First-principles data

We ran r2SCAN+U on VO$_{2}$ in #87 and found that its theoretical energy gap is 0.80 eV. Experimentally, VO2 (monoclinic M1, P21/c) has a band gap of 0.7 eV (approximate, insulating phase below 68 C).
We ran DD-RSH-CAM with spin-orbit coupling on CsGeTe$_{2}$ in #14 and found that its theoretical energy gap is 1.59 eV.
We ran HSE on Se2S in C2 and found that its theoretical energy gap is 2.33 eV.
We ran HSE on LaNdAl$_{2}$O$_{6}$ in #155 (remark: 4f levels left out) and found that its theoretical energy gap is 5.65 eV.
We ran PBE0 on calcite-type AlBO$_{3}$ and found that its theoretical energy gap is 8.75 eV.
When GeSi2Sb in R-3m is calculated with HSE, the theoretical energy gap is 0.73 eV.
We ran r2SCANh on AgCdSCl in #123 and found that its theoretical energy gap is 0.16 eV.
We ran DD-r2SCANH on Al$_{2}$CO in #26 and found that its theoretical energy gap is 4.32 eV.
We ran r²SCAN on Co$_{2}$BeB$_{2}$ in #127 and found that its theoretical energy gap is 0.00 eV.
We ran HSEsol on NaN3H in P1 and found that its theoretical energy gap is 4.47 eV.
We ran HSE on Rb$_{4}$Th$_{2}$(P$_{2}$Se$_{6}$)$_{3}$ in #2 and found that its theoretical energy gap is 2.34 eV.
We ran HSE on In2SiCl6 in Fm-3m and found that its theoretical energy gap is 2.93 eV.
When BaLaCuTe3 in Pnma is calculated with HSE, the theoretical energy gap is 1.21 eV.
When CsW2(NO2)F14 in P-1 is calculated with HSE, the theoretical energy gap is 5.74 eV.
We ran HSEsol on Ba$_{3}$GaN$_{3}$ in #14 and found that its theoretical energy gap is 2.23 eV.
We ran HSE on LiBa$_{2}$Zr(PO$_{4}$)$_{3}$ in #173 and found that its theoretical energy gap is 5.55 eV.
When LaTe$_{2}$ in #129 is calculated with r2SCAN+rVV10, the theoretical energy gap is 0.00 eV.
We ran HSE on BN in P63/mmc and found that its theoretical energy gap is 5.54 eV. Experimentally, BN (phase not stated) has a band gap of 6.4 eV (300 K, indirect).
We ran r2SCAN+rVV10 on Sr$_{2}$PbSbO$_{6}$ in #14 and found that its theoretical energy gap is 0.00 eV.
When Li$_{8}$ZrW$_{6}$N$_{12}$ in #12 is calculated with HSE, the theoretical energy gap is 0.00 eV.
We ran r²SCAN on VW4Mo4 in Fmmm and found that its theoretical energy gap is 0.00 eV.
We ran r2SCAN+rVV10 on MgCdZnAsP in #156 and found that its theoretical energy gap is 0.78 eV.
We ran r²SCAN on CoTiN$_{2}$ in #122 and found that its theoretical energy gap is 0.67 eV.
When In3Ga3As2P4 in I-42d is calculated with HSE, the theoretical energy gap is 1.54 eV.
We ran HSE06+D3 on ZrI$_{2}$ in #194 and found that its theoretical energy gap is 0.87 eV. In the lab, ZrI2 (α (β-MoTe2 type), P21/m) shows a band gap of 0.1 eV (approximate, electrical).
When SrTeO$_{3}$ in #14 is calculated with HSE, the theoretical energy gap is 4.78 eV.
We ran r2SCAN+rVV10 on ordered ScGe$_{0.5}$Si$_{0.5}$ in #38 and found that its theoretical energy gap is 0.00 eV.
When Rb$_{2}$HgGe in #12 is calculated with HSE, the theoretical energy gap is 0.36 eV.
When ZnIn2Se3 in R3m is calculated with HSE, the theoretical energy gap is 1.21 eV.
We ran r2SCAN+rVV10 on Bi$_{2}$OF$_{4}$ in #2 and found that its theoretical energy gap is 4.20 eV.
When zircon-type TaBO$_{4}$ is calculated with HSE, the theoretical energy gap is 5.25 eV.
When CsAlS$_{2}$ in #15 is calculated with DD-r2SCANH with spin-orbit coupling, the theoretical energy gap is 5.36 eV.